compound & space group & theory & theoretical direct band gap [eV] \\
\hline
cubic Cs$_2$CaPbBr$_6$ & No. 225 & DFT-r2SCAN & 4.236 \\